Simulation summary

bare C54-TiSi2(001) versus amorphous HfO2 with 6.7 OH per nm², initial uptake of MoO2Cl2 after the inhibitor 3-hexyne (100 Pa; a full layer wherever it stays), precursor at 10 Pa / transition-state theory on r²SCAN+rVV10 (no better than guessing on published processes) (remark: this method missed its lab check on sticking probabilities; first steps on ideal surfaces, not a film's selectivity; one patch of a glass that a learned potential made; the limits are for a further step that takes 1 s or no time; the slab has a lower form; this approach missed its lab check on selectivity; uptake on TiSi2(001) may be too high) / lower limit of log10 of the uptake rate on TiSi2(001) over that on HfO2 (550 °C): -3.8 / upper limit of log10 of the uptake rate on TiSi2(001) over that on HfO2 (550 °C): 0.0